Computed values

At the HISS level, an ordered In0.4Al0.6P0.4As0.6(100) slab (C2) (13.6 Å film) shows a calculated smallest valence-to-conduction band gap at the same k-point of 2.062 eV.